Simulation summary

1. cubic perovskite strontium ferrate(IV), uud spin arrangement: HSE12s maximum spin magnetic moment on a single atom 3.811 μ_B; vs measured: SrFeO3 (cubic perovskite, Pm-3m): ordered moment 2.7 μB (for Fe, 77 K, stoichiometric, helical order)
2. Ni2ZrSnO6 [R3, No. 146], FM spin arrangement: PBEsol+SOC maximum spin magnetic moment on a single atom 1.541 μ_B, largest absolute orbital contribution to an atom's magnetic moment 0.134 μ_B
3. double perovskite La2FeCoO6 [R-3, No. 148]: PBEsol maximum spin magnetic moment on a single atom 3.533 μ_B, median photon energy of the optical transitions 1.180 eV
4. RbFeGaF6 [P312, No. 149], shear strain of +3.6% between the [0001] and [1-100] directions: PBE0 maximum spin magnetic moment on a single atom 3.634 μ_B